Computed values

compound, case, theory, remark, result
amorphous Si₃N₄ surface terminated with 4.3 NH₂ and 4.3 NH groups per nm², "band of the antisymmetric N-H stretch of NH2 bonded to Si (the lower in wavenumber of 2 such; 2 modes per cell), 1.2 nm² surface cell", r2SCAN+rVV10, "not checked against measurements; one small patch, and a learned potential made the glass", "infrared intensity (per cell, field normal to the surface) 3.2 km/mol"
S solute at the Σ9 (114)[11̄0] STGB in fcc Cu, "on Cu sites, solute coverage 3.69 atoms/nm²", PBEsol + Landauer transport, the same calculation in r2SCAN missed its lab check on pure metals' clean boundaries; a lower structure may exist; may not be converged, specific resistance added to the clean boundary's 0.325 fΩ m²; specific resistance 0.443 fΩ m²; mean electron reflection probability 33.5 %; Landauer conductance per area 0.7555 ×10¹⁵ S/m²
amorphous InGaZnO₄ cooled from the melt at 3 K/ps, "O atom (bonded to 1 In, 1 Ga and 1 Zn; 3.08 Å from the defect) at an O vacancy (charge +2; the missing O was bonded to 2 In and 2 Ga; nearest metals Ga at 2.0 Å, Ga at 2.3 Å, In at 2.5 Å, In at 2.5 Å and Ga at 3.0 Å)", r2SCAN meta-GGA, such values missed their lab check; a learned potential made the glass, quadrupole coupling C_Q of ¹⁷O 5.13 MHz; field-gradient asymmetry η 0.62
"atomic O adsorbed on bare tetragonal W2N(001), of the β-Mo2N type", 0.68/nm² coverage, rev-vdW-DF2, "the surface is metastable, as it has a lower form", shortest bond from adsorbate O to surface W 1.72 Å